Calculated properties

ωB97M-V//ωB97X-D3(BJ) predicts that gaseous SnMeBr2 (name: dibromo(methyl)tin) has a contribution of tin 5p atomic orbitals to the molecular orbital holding the excess electron in the relaxed anion of 33 %, a contribution of tin 5s atomic orbitals to the molecular orbital holding the excess electron in the relaxed anion of 24 %, a contribution of bromine 4p atomic orbitals to the molecular orbital holding the excess electron in the relaxed anion of 22 %, a contribution of carbon 2p atomic orbitals to the molecular orbital holding the excess electron in the relaxed anion of 15 % and a root-mean-square radius of the excess electron's orbital at the optimized anion geometry of 2.2 angstrom.